Simulation summary

Formula, Theory, Remark, Result
Na on top of GaN (000-1), r²SCAN, -, specific interface energy γ_i 1.56 J m-2
amorphous Si0.6Al0.4O0.72N0.72 on GaN, dielectric-dependent PBE0, a learned potential made the glass, calculated band-gap energy of the gate insulator 5.836 eV
LaRh2 (110) [Fd-3m]/InAs (110) [F-43m], r²SCAN+rVV10, this method failed a lab check: work of separation, ideal work of separation (W_sep) 2.17 J m-2
Nb2Se3 on top of GaN (0001), r²SCAN, -, specific interface energy γ_i 1.48 J m-2